According to r²SCAN ΔSCF, the Al_La–O_i pair in hexagonal lanthanum oxide [P-3m1] (charge -2, atom: Al with 4 O at 1.77 to 1.82 Å, part of the defect) (remark: such values missed their lab check, which had only other elements) has an Al 2p core-level binding energy shift relative to substitutional Al on the La site in charge state 0 of -0.25 eV, an Al 2p BE shift due to initial-state effects, relative to the Al-on-La defect at q = 0 of -0.24 eV and an Al 2p XPS shift due to final-state effects (referenced to aluminum substituting for lanthanum in the 0 charge state) of -0.01 eV.

At the DFT-r2SCAN level, a freestanding (010) thin film (t = 0.74 nm) of dinickel silicide [Pnma] (4 atomic layers, 300 K, current along [100]) (remark: not checked against measurements) shows a ballistic Landauer conductance per unit width at μ − E_F = -0.2 eV of 4.28 G₀/nm, a ballistic Landauer conductance per unit width at μ − E_F = -0.1 eV of 4.49 G₀/nm, a ballistic Landauer conductance per unit width at μ − E_F = +0.1 eV of 6.30 G₀/nm and a ballistic Landauer conductance per unit width at μ − E_F = +0.2 eV of 6.94 G₀/nm.